At the r2SCAN+rVV10 level, Ba2SrIn2O6 (space group I4/mmm, tetragonal) shows a volume of 16.4 Å³/atom.